NpAsSe (P4/nmm): theory against experiment

Lattice constant a
- calculated, GGA-PBEsol: 3.911 Å
- measured: 3.972 Å (ZrSiS type)

Lattice constant c
- calculated, GGA-PBEsol: 8.17 Å
- measured: 8.584 Å (ZrSiS type)